Within ωB97M-V/SMD//B3LYP-D4, Si–N bond cleavage in Si(CH<sub>3</sub>)(OH)<sub>2</sub>-NHSiH<sub>3</sub> (SiCN cluster model) by HF with H<sub>3</sub>PO<sub>4</sub> in aqueous solution (3 additional explicit water molecules, 1 M preassociated etchant, associative pathway) (remark: this method missed its lab check) is found to have an E<sub>elec</sub>(RC) rel. to isolated reactants of -58.5 kJ mol⁻¹, an electronic energy of TS1 (Si–F bond formation and H transfer) relative to the separated reactants of -36.7 kJ mol⁻¹, a ΔE<sub>elec</sub> of the intermediate (adduct) vs. separated reactants of -85.0 kJ mol⁻¹, a TS2 electronic energy (Si-N bond breaks, vs. free reactants) of -77.5 kJ mol⁻¹ and an E<sub>el</sub>(product complex) − E<sub>el</sub>(separated reactants) of -132.5 kJ mol⁻¹.